DFT results

Compound  System  Functional  Remark  Result
amorphous ternary oxide containing indium and zinc in a mole ratio of 1 to 5  O atom (bonded to 2 In and 2 Zn; 3.37 Å from the defect) at an O vacancy holding two H (charge +2; as one H on metal and a hydroxyl; the missing O was bonded to 4 Zn; nearest metals Zn at 1.9 Å, Zn at 2.0 Å, Zn at 2.2 Å, Zn at 2.4 Å and Zn at 2.7 Å)  DFT-r2SCAN  not checked against measurements; a learned potential made the glass; without the cell's charged background, about 0.2 eV higher per unit of positive charge; with the core hole its sign may differ  initial-state chemical shift of the O 1s binding energy from its mean in the defect-free film 0.21 eV; initial-state oxygen 1s core-electron binding energy minus that of the same atom without the defect -0.08 eV
amorphous In-Ga oxide (In:Ga = 1:5)  O atom (bonded to 3 Ga; 3.12 Å from the defect) at an O vacancy (charge 0; the missing O was bonded to 3 Ga; nearest metals Ga at 1.4 Å, Ga at 1.8 Å, Ga at 2.2 Å, Ga at 3.4 Å and Ga at 3.4 Å)  DFT-r2SCAN  not checked against measurements; a learned potential made the glass; with the core hole its sign may differ  initial-state chemical shift of the O 1s binding energy from its mean in the defect-free film -0.41 eV; initial-state oxygen 1s core-electron binding energy minus that of the same atom without the defect -0.35 eV
amorphous In$_{2}$O$_{3}$  O atom (bonded to 3 In; 3.40 Å from the defect) at interstitial H (charge -1; as a hydroxyl; nearest metals In at 2.6 Å, In at 2.7 Å, In at 2.7 Å, In at 2.8 Å and In at 2.9 Å)  DFT-r2SCAN  not checked against measurements; a learned potential made the glass; it may ionize in a larger cell; metals trap two of the electrons, and in HSE06 such forms are almost never as stable as charge +1; includes a lasting rearrangement of the glass; without the cell's charged background, about 0.2 eV higher per unit of positive charge; with the core hole its sign may differ  initial-state chemical shift of the O 1s binding energy from its mean in the defect-free film -0.79 eV; initial-state oxygen 1s core-electron binding energy minus that of the same atom without the defect -0.16 eV
amorphous mixed oxide of indium, gallium and zinc in the atomic proportions 2:1:3  O atom (bonded to 2 In and 2 Zn; 2.66 Å from the defect) at an O vacancy holding two H (charge 0; as two H on metals; the missing O was bonded to 3 In and 1 Zn; nearest metals In at 2.0 Å, Zn at 2.3 Å, In at 2.5 Å, In at 2.5 Å and Zn at 2.6 Å)  DFT-r2SCAN  not checked against measurements; a learned potential made the glass; with the core hole its sign may differ  initial-state chemical shift of the O 1s binding energy from its mean in the defect-free film 0.13 eV; initial-state oxygen 1s core-electron binding energy minus that of the same atom without the defect 0.12 eV
amorphous ternary oxide containing gallium and zinc in a mole ratio of 1 to 5  O atom (bonded to 1 Ga and 2 Zn; 3.50 Å from the defect) at an O vacancy with one H 2.3 Å away (charge -1; as H on metal; the missing O was bonded to 2 Ga and 1 Zn; the metals nearest to the vacant site are Ga at 1.6 Å, Ga at 1.8 Å, Zn at 2.5 Å, Zn at 2.9 Å and Zn at 3.3 Å)  DFT-r2SCAN  not checked against measurements; a learned potential made the glass; metals trap two of the electrons, and in HSE06 such forms are almost never as stable as charge +1; without the cell's charged background, about 0.2 eV higher per unit of positive charge; with the core hole its sign may differ  initial-state chemical shift of the O 1s binding energy from its mean in the defect-free film 0.18 eV; initial-state oxygen 1s core-electron binding energy minus that of the same atom without the defect 0.35 eV
amorphous In-Ga-Zn oxide (In:Ga:Zn = 5:1:3)  O atom (bonded to 2 In and 1 Ga; 3.22 Å from the defect) at an O vacancy holding one H (charge +1; as H on metal; the missing O was bonded to 4 In; nearest metals In at 2.0 Å, In at 2.0 Å, In at 2.3 Å, In at 3.6 Å and In at 3.6 Å)  DFT-r2SCAN  not checked against measurements; a learned potential made the glass; without the cell's charged background, about 0.2 eV higher per unit of positive charge; with the core hole its sign may differ  initial-state chemical shift of the O 1s binding energy from its mean in the defect-free film 0.06 eV; initial-state oxygen 1s core-electron binding energy minus that of the same atom without the defect -0.06 eV
amorphous ternary oxide containing gallium and zinc in a mole ratio of 1 to 1  O atom (bonded to 2 Ga and 1 Zn; 3.60 Å from the defect) at an O vacancy with one H 3.9 Å away (charge -1; as H on metal; the missing O was bonded to 3 Ga; the metals nearest to the vacant site are Ga at 1.3 Å, Ga at 1.5 Å, Zn at 1.8 Å, Zn at 3.2 Å and Zn at 3.3 Å)  DFT-r2SCAN  not checked against measurements; a learned potential made the glass; metals trap two of the electrons; without the cell's charged background, about 0.2 eV higher per unit of positive charge; with the core hole its sign may differ  initial-state chemical shift of the O 1s binding energy from its mean in the defect-free film -0.11 eV; initial-state oxygen 1s core-electron binding energy minus that of the same atom without the defect -0.08 eV
amorphous InGaZnO$_{4}$ generated with a cooling rate of 3 K/ps  O atom (bonded to 3 Ga; 2.94 Å from the defect) at an O vacancy (charge +2; the missing O was bonded to 3 Ga; nearest metals Ga at 1.6 Å, Ga at 2.1 Å, Ga at 2.7 Å, Ga at 2.7 Å and In at 3.2 Å)  DFT-r2SCAN  not checked against measurements; a learned potential made the glass; includes a lasting rearrangement of the glass; without the cell's charged background, about 0.2 eV higher per unit of positive charge; with the core hole its sign may differ  initial-state chemical shift of the O 1s binding energy from its mean in the defect-free film 0.25 eV; initial-state oxygen 1s core-electron binding energy minus that of the same atom without the defect 0.04 eV
amorphous mixed oxide of indium, gallium and zinc in the atomic proportions 1:1:2  O atom (bonded to 1 In, 1 Ga and 2 Zn; 2.49 Å from the defect) at interstitial H (charge -1; as H on metal; nearest metals Ga at 1.7 Å, Zn at 1.8 Å, Zn at 2.3 Å, Ga at 2.4 Å and Ga at 3.5 Å)  DFT-r2SCAN  not checked against measurements; a learned potential made the glass; usually not the lowest form at this charge; without the cell's charged background, about 0.2 eV higher per unit of positive charge; with the core hole its sign may differ  initial-state chemical shift of the O 1s binding energy from its mean in the defect-free film 0.06 eV; initial-state oxygen 1s core-electron binding energy minus that of the same atom without the defect -0.38 eV
amorphous mixed oxide of indium, gallium and zinc in the atomic proportions 2:3:1  O atom (bonded to 1 In, 1 Ga and 1 Zn; 2.74 Å from the defect) at interstitial H (charge -1; as H on metal; nearest metals Zn at 1.6 Å, Zn at 1.8 Å, In at 2.6 Å, Ga at 3.1 Å and Ga at 3.4 Å)  DFT-r2SCAN  not checked against measurements; a learned potential made the glass; usually not the lowest form at this charge; includes a lasting rearrangement of the glass; without the cell's charged background, about 0.2 eV higher per unit of positive charge; with the core hole its sign may differ  initial-state chemical shift of the O 1s binding energy from its mean in the defect-free film 0.00 eV; initial-state oxygen 1s core-electron binding energy minus that of the same atom without the defect -0.03 eV
amorphous mixed oxide of indium, gallium and zinc in the atomic proportions 4:1:1  O atom (bonded to 3 In and 1 Zn; to 3 In without the defect; 3.19 Å from the defect) at an O vacancy (charge +2; the missing O was bonded to 3 In; nearest metals In at 2.3 Å, In at 2.5 Å, In at 2.8 Å, In at 3.0 Å and In at 3.1 Å)  DFT-r2SCAN  not checked against measurements; a learned potential made the glass; without the cell's charged background, about 0.2 eV higher per unit of positive charge; with the core hole its sign may differ  initial-state chemical shift of the O 1s binding energy from its mean in the defect-free film -0.18 eV; initial-state oxygen 1s core-electron binding energy minus that of the same atom without the defect 0.17 eV
amorphous ternary oxide containing indium and gallium in a mole ratio of 3 to 1  O atom (bonded to 2 In and 1 Ga; 3.35 Å from the defect) at an O vacancy (charge +2; the missing O was bonded to 2 In and 1 Ga; nearest metals In at 2.3 Å, Ga at 2.3 Å, In at 2.4 Å, Ga at 3.2 Å and In at 3.4 Å)  DFT-r2SCAN  not checked against measurements; a learned potential made the glass; includes a lasting rearrangement of the glass; without the cell's charged background, about 0.2 eV higher per unit of positive charge; with the core hole its sign may differ  initial-state chemical shift of the O 1s binding energy from its mean in the defect-free film 0.02 eV; initial-state oxygen 1s core-electron binding energy minus that of the same atom without the defect 0.23 eV
amorphous Ga$_{2}$O$_{3}$  O atom (bonded to 3 Ga; 2.96 Å from the defect) at interstitial H (charge -1; as H on metal; nearest metals Ga at 1.5 Å, Ga at 2.5 Å, Ga at 2.8 Å, Ga at 3.2 Å and Ga at 3.4 Å)  DFT-r2SCAN  not checked against measurements; a learned potential made the glass; usually not the lowest form at this charge; without the cell's charged background, about 0.2 eV higher per unit of positive charge; with the core hole its sign may differ  initial-state chemical shift of the O 1s binding energy from its mean in the defect-free film 0.45 eV; initial-state oxygen 1s core-electron binding energy minus that of the same atom without the defect 0.04 eV
amorphous ternary oxide containing indium and gallium in a mole ratio of 1 to 2  O atom (bonded to 1 In and 2 Ga; 2.75 Å from the defect) at an O vacancy holding one H (charge -1; as H on metal; the missing O was bonded to 1 In and 2 Ga; nearest metals Ga at 1.5 Å, In at 1.6 Å, Ga at 2.3 Å, Ga at 3.3 Å and In at 3.4 Å)  DFT-r2SCAN  not checked against measurements; a learned potential made the glass; metals trap two of the electrons, and in HSE06 such forms are almost never as stable as charge +1; without the cell's charged background, about 0.2 eV higher per unit of positive charge; with the core hole its sign may differ  initial-state chemical shift of the O 1s binding energy from its mean in the defect-free film -0.25 eV; initial-state oxygen 1s core-electron binding energy minus that of the same atom without the defect -0.17 eV
amorphous mixed oxide of indium, gallium and zinc in the atomic proportions 3:1:1  O atom (bonded to 4 In; 3.99 Å from the defect) at an O vacancy holding two H (charge +2; as one H on metal and a hydroxyl; the missing O was bonded to 2 In and 1 Ga; nearest metals Ga at 1.7 Å, In at 2.3 Å, In at 2.9 Å, In at 3.3 Å and Zn at 3.4 Å)  DFT-r2SCAN  not checked against measurements; a learned potential made the glass; includes a lasting rearrangement of the glass; without the cell's charged background, about 0.2 eV higher per unit of positive charge; with the core hole its sign may differ  initial-state chemical shift of the O 1s binding energy from its mean in the defect-free film 0.56 eV; initial-state oxygen 1s core-electron binding energy minus that of the same atom without the defect 0.15 eV
amorphous mixed oxide of indium, gallium and zinc in the atomic proportions 3:1:2  O atom (bonded to 2 In and 2 Zn; 3.62 Å from the defect) at an O vacancy (charge +2; the missing O was bonded to 3 In; nearest metals In at 2.5 Å, In at 2.6 Å, In at 3.0 Å, Zn at 3.2 Å and Zn at 3.4 Å)  DFT-r2SCAN  not checked against measurements; a learned potential made the glass; without the cell's charged background, about 0.2 eV higher per unit of positive charge; with the core hole its sign may differ  initial-state chemical shift of the O 1s binding energy from its mean in the defect-free film 0.00 eV; initial-state oxygen 1s core-electron binding energy minus that of the same atom without the defect 0.08 eV
amorphous In-Ga-Zn oxide (In:Ga:Zn = 3:2:1)  O atom (bonded to 2 In and 1 Ga; 2.56 Å from the defect) at interstitial H (charge -1; as H on metal; nearest metals Ga at 1.6 Å, Zn at 1.8 Å, Ga at 2.9 Å, Ga at 3.2 Å and In at 3.4 Å)  DFT-r2SCAN  not checked against measurements; a learned potential made the glass; usually not the lowest form at this charge; without the cell's charged background, about 0.2 eV higher per unit of positive charge; with the core hole its sign may differ  initial-state chemical shift of the O 1s binding energy from its mean in the defect-free film -0.20 eV; initial-state oxygen 1s core-electron binding energy minus that of the same atom without the defect -0.17 eV
amorphous mixed oxide of indium, gallium and zinc in the atomic proportions 2:1:2  O atom (bonded to 1 In, 1 Ga and 1 Zn; 3.17 Å from the defect) at interstitial H (charge +1; as a hydroxyl; nearest metals Zn at 2.4 Å, Zn at 2.5 Å, Zn at 2.5 Å, In at 2.6 Å and In at 3.0 Å)  DFT-r2SCAN  not checked against measurements; a learned potential made the glass; includes a lasting rearrangement of the glass; without the cell's charged background, about 0.2 eV higher per unit of positive charge; with the core hole its sign may differ  initial-state chemical shift of the O 1s binding energy from its mean in the defect-free film -0.62 eV; initial-state oxygen 1s core-electron binding energy minus that of the same atom without the defect -0.43 eV
amorphous ternary oxide containing gallium and zinc in a mole ratio of 5 to 1  O atom (bonded to 3 Ga; 2.87 Å from the defect) at an O vacancy holding one H (charge +1; as H on metal; the missing O was bonded to 3 Ga; nearest metals Ga at 1.6 Å, Ga at 2.0 Å, Ga at 3.0 Å, Ga at 3.1 Å and Zn at 3.3 Å)  DFT-r2SCAN  not checked against measurements; a learned potential made the glass; includes a lasting rearrangement of the glass; without the cell's charged background, about 0.2 eV higher per unit of positive charge; with the core hole its sign may differ  initial-state chemical shift of the O 1s binding energy from its mean in the defect-free film -0.20 eV; initial-state oxygen 1s core-electron binding energy minus that of the same atom without the defect -0.22 eV
amorphous ternary oxide containing gallium and zinc in a mole ratio of 2 to 1  O atom (bonded to 2 Ga and 1 Zn; 3.47 Å from the defect) at interstitial H (charge +1; as a hydroxyl; nearest metals Ga at 2.4 Å, Zn at 2.4 Å, Ga at 2.6 Å, Ga at 3.1 Å and Ga at 3.3 Å)  DFT-r2SCAN  not checked against measurements; a learned potential made the glass; without the cell's charged background, about 0.2 eV higher per unit of positive charge; with the core hole its sign may differ  initial-state chemical shift of the O 1s binding energy from its mean in the defect-free film -0.11 eV; initial-state oxygen 1s core-electron binding energy minus that of the same atom without the defect 0.09 eV
amorphous ternary oxide containing indium and gallium in a mole ratio of 2 to 1  O atom (bonded to 3 In; 3.75 Å from the defect) at interstitial H (charge -1; as a hydroxyl; nearest metals Ga at 2.4 Å, In at 2.5 Å, In at 2.7 Å, In at 2.9 Å and In at 3.0 Å)  DFT-r2SCAN  not checked against measurements; a learned potential made the glass; the structure isn't a minimum in HSE06; it may ionize in a larger cell; metals trap two of the electrons, and in HSE06 such forms are almost never as stable as charge +1; without the cell's charged background, about 0.2 eV higher per unit of positive charge; with the core hole its sign may differ  initial-state chemical shift of the O 1s binding energy from its mean in the defect-free film -0.58 eV; initial-state oxygen 1s core-electron binding energy minus that of the same atom without the defect -0.28 eV
amorphous ternary oxide containing gallium and zinc in a mole ratio of 1 to 2  O atom (bonded to 1 Ga and 3 Zn; 3.56 Å from the defect) at interstitial H (charge -1; as a hydroxyl; nearest metals Ga at 2.4 Å, Zn at 2.5 Å, Zn at 2.5 Å, Zn at 2.7 Å and Zn at 2.7 Å)  DFT-r2SCAN  not checked against measurements; a learned potential made the glass; metals trap two of the electrons, and in HSE06 such forms are almost never as stable as charge +1; includes a lasting rearrangement of the glass; without the cell's charged background, about 0.2 eV higher per unit of positive charge; with the core hole its sign may differ  initial-state chemical shift of the O 1s binding energy from its mean in the defect-free film 0.71 eV; initial-state oxygen 1s core-electron binding energy minus that of the same atom without the defect 0.41 eV
amorphous ternary oxide containing indium and zinc in a mole ratio of 1 to 2  O atom (bonded to 2 In and 2 Zn; 2.84 Å from the defect) at an O vacancy (charge 0; the missing O was bonded to 2 In and 2 Zn; nearest metals In at 1.5 Å, Zn at 1.9 Å, Zn at 2.4 Å, In at 2.5 Å and Zn at 2.9 Å)  DFT-r2SCAN  not checked against measurements; a learned potential made the glass; includes a lasting rearrangement of the glass; with the core hole its sign may differ  initial-state chemical shift of the O 1s binding energy from its mean in the defect-free film 0.14 eV; initial-state oxygen 1s core-electron binding energy minus that of the same atom without the defect 0.28 eV
amorphous ternary oxide containing indium and zinc in a mole ratio of 5 to 1  O atom (neighbours Zn at 1.94 Å (which has 4 O), In at 2.05 Å (5 O), In at 2.20 Å (6 O), In at 2.27 Å (6 O)), defect-free, quenched sample 7  DFT-r2SCAN  not checked against measurements; a learned potential made the glass  initial-state chemical shift of the O 1s binding energy from its mean in the defect-free film -0.06 eV
amorphous ternary oxide containing indium and zinc in a mole ratio of 1 to 1  O atom (bonded to 2 In and 2 Zn; 3.95 Å from the defect) at an O vacancy (charge +2; the missing O was bonded to 3 In and 1 Zn; nearest metals In at 2.0 Å, Zn at 2.2 Å, In at 2.4 Å, In at 2.5 Å and In at 3.5 Å)  DFT-r2SCAN  not checked against measurements; a learned potential made the glass; without the cell's charged background, about 0.2 eV higher per unit of positive charge; with the core hole its sign may differ  initial-state chemical shift of the O 1s binding energy from its mean in the defect-free film -0.15 eV; initial-state oxygen 1s core-electron binding energy minus that of the same atom without the defect -0.20 eV
amorphous ternary oxide containing indium and gallium in a mole ratio of 1 to 1  O atom (bonded to 3 Ga; 3.08 Å from the defect) at an O vacancy holding one H (charge -1; as H on metal; the missing O was bonded to 3 In and 1 Ga; nearest metals Ga at 1.5 Å, In at 2.4 Å, In at 2.4 Å, In at 2.5 Å and Ga at 3.6 Å)  DFT-r2SCAN  not checked against measurements; a learned potential made the glass; it may ionize in a larger cell; metals trap two of the electrons, and in HSE06 such forms are almost never as stable as charge +1; without the cell's charged background, about 0.2 eV higher per unit of positive charge; with the core hole its sign may differ  initial-state chemical shift of the O 1s binding energy from its mean in the defect-free film 0.78 eV; initial-state oxygen 1s core-electron binding energy minus that of the same atom without the defect -0.31 eV
amorphous mixed oxide of indium, gallium and zinc in the atomic proportions 1:4:1  O atom (bonded to 3 Ga; 3.80 Å from the defect) at an O vacancy holding two H (charge +2; as one H on metal and a hydroxyl; the missing O was bonded to 2 Ga and 1 Zn; nearest metals Ga at 1.8 Å, Ga at 1.9 Å, Zn at 2.6 Å, Ga at 2.9 Å and Ga at 3.7 Å)  DFT-r2SCAN  not checked against measurements; a learned potential made the glass; without the cell's charged background, about 0.2 eV higher per unit of positive charge; with the core hole its sign may differ  initial-state chemical shift of the O 1s binding energy from its mean in the defect-free film 0.88 eV; initial-state oxygen 1s core-electron binding energy minus that of the same atom without the defect 0.31 eV
amorphous mixed oxide of indium, gallium and zinc in the atomic proportions 1:2:1  O atom (bonded to 1 In, 1 Ga and 1 Zn; 3.09 Å from the defect) at interstitial H (charge -1; as H on metal; nearest metals In at 1.7 Å, Ga at 2.5 Å, Ga at 3.1 Å, Ga at 3.1 Å and In at 3.2 Å)  DFT-r2SCAN  not checked against measurements; a learned potential made the glass; usually not the lowest form at this charge; without the cell's charged background, about 0.2 eV higher per unit of positive charge; with the core hole its sign may differ  initial-state chemical shift of the O 1s binding energy from its mean in the defect-free film -0.49 eV; initial-state oxygen 1s core-electron binding energy minus that of the same atom without the defect 0.05 eV
amorphous mixed oxide of indium, gallium and zinc in the atomic proportions 2:1:1  O atom (bonded to 2 In and 1 Ga; 2.65 Å from the defect) at interstitial H (charge +1; as a hydroxyl; nearest metals Zn at 2.6 Å, In at 2.7 Å, In at 3.0 Å, In at 3.0 Å and In at 3.0 Å)  DFT-r2SCAN  not checked against measurements; a learned potential made the glass; includes a lasting rearrangement of the glass; without the cell's charged background, about 0.2 eV higher per unit of positive charge; with the core hole its sign may differ  initial-state chemical shift of the O 1s binding energy from its mean in the defect-free film -0.48 eV; initial-state oxygen 1s core-electron binding energy minus that of the same atom without the defect -0.29 eV